First-principles data

[LAK on r2SCAN geometries] amorphous InGaZnO4 of low density (5.24 g/cm³), In atom (neighbours O at 2.10, 2.10, 2.11 and 2.15 Å; H at 1.85 Å; nearest metal Zn at 3.25 Å; 1.85 Å from the defect) at interstitial H (charge -1; as H on metal; nearest metals In at 1.9 Å, In at 2.1 Å, Ga at 3.1 Å, Zn at 3.3 Å and Zn at 3.5 Å) (remark: such values missed their lab check, which had only other elements; a learned potential made the glass; usually not the lowest form at this charge): indium-115 quadrupolar coupling C_Q = 197 MHz, asymmetry parameter of the nuclear quadrupole interaction = 0.26